First-principles data

* intermediate formed during Sc–N scission of the ScN model cluster Sc(OH)F(H2O)-NHSc(OH)2(H2O) by aqueous HF, 3 further explicit waters, etchant at 1 mol/L, a path on which the metal first binds the new group; at this point: with the bond whole and a new group other than water on the metal: ωB97M-V/SMD//B3LYP-D4 Sc-N Wiberg bond order (bond to the leaving group) 0.48, intrinsic atomic orbital charge on the central Sc 1.43 e, intrinsic atomic orbital charge on the leaving N -1.01 e
* intermediate in the aqueous cleavage of the Sc-N bond of ScF2(H2O)-NHSc(OH)2(H2O) (a cluster model of ScN) by H2O2 (keeping its O-O bond), 3 further explicit waters, etchant at 1 mol/L, a path on which the metal first binds the new group; at this point: with the bond whole and a new group other than water on the metal: ωB97M-V/SMD//B3LYP-D4 Sc-N Wiberg bond order (bond to the leaving group) 0.47, intrinsic atomic orbital charge on the central Sc 1.42 e, intrinsic atomic orbital charge on the leaving N -0.99 e